Simulation summary

Formula; Symmetry; Functional; Energy of formation [eV/atom]
Zr2V3Ir; P6_3/mmc, #194; r2SCAN; -0.46